- monoclinic HfO2, pair made of Sc substituting for Hf and interstitial Li, lowest-energy structure taken separately for each charge: HSE06 (remark: the supercell may bias an open shell's anisotropy; not checked against measurements) lowest principal value of the elastic dipole (positive if it expands the crystal) (charge +1, Fermi level at the valence band top) -3.1 eV, middle principal value of the elastic dipole (positive if it expands the crystal) (charge +1, Fermi level at the valence band top) 1.0 eV, highest principal value of the elastic dipole (positive if it expands the crystal) (charge +1, Fermi level at the valence band top) 8.7 eV